DFT results

Formula & Symmetry & Functional & Refractive index at 589 nm (across c) & Refractive index at 589 nm (along c) \\
\hline
LiHgPO4 & P-421m & r2SCAN shifted to the HSE06 gap & 1.84 & 1.75 \\